DFT results

We ran r²SCAN+U on LiMnO$_2$ (space group #59) and found that its G-modulus is 76 GPa and its E-modulus is 187 GPa. We ran r2SCAN on the (100) surface of KFe4N4 (space group I4/m) and found that its surface formation energy is 0.89 J m⁻². When O$_6$Tl$_2$W (space group #150) is calculated with r²SCAN+rVV10, the bulk modulus B is 139 GPa. When LaO$_5$W (space group #14) is calculated with r²SCAN+rVV10, the density is 7.40 g/cc, the energy relative to competing phases is 104 meV/atom and the atomisation energy per atom is 6.60 eV per atom.